Computed values

Task: estimate the r2SCAN result for the Bᵢ defect in Nb₃Ge₂ (P4/mbm).
Answer: binding energy Eb of one inserted B atom -0.42 eV, ΔV_rel(B_i) 6.3 Å3 and change in total cell magnetisation on addition of one boron atom 0.00 μ_B

Task: estimate the r2SCAN result for the Bᵢ defect in GaZr₃O (Cmcm).
Answer: binding energy Eb of one inserted B atom -0.77 eV, ΔV_rel(B_i) 9.2 Å3 and change in total cell magnetisation on addition of one boron atom 0.00 μ_B

Task: estimate the r2SCAN result for the Bᵢ defect in Zr₄MgN₅ (I4/m).
Answer: binding energy Eb of one inserted B atom -4.17 eV, ΔV_rel(B_i) 12.7 Å3 and change in total cell magnetisation on addition of one boron atom 0.00 μ_B

Q: What does r2SCAN give for interstitial B in Ti4TaN4 (I4/m)?
A: The binding energy Eb of one inserted B atom is 1.06 eV, the ΔV_rel(B_i) is 4.8 Å3 and the change in total cell magnetisation on addition of one boron atom is 0.00 μ_B.